{"formula": "orthorhombic Sc3PS2", "sg": "Immm, no. 71", "xc": "r²SCAN", "shear modulus [GPa]": 67, "Young's modulus [GPa]": 164}
{"formula": "MoRe2Os", "sg": "Pmm2", "xc": "r²SCAN", "shear modulus [GPa]": 152, "Young's modulus [GPa]": 399}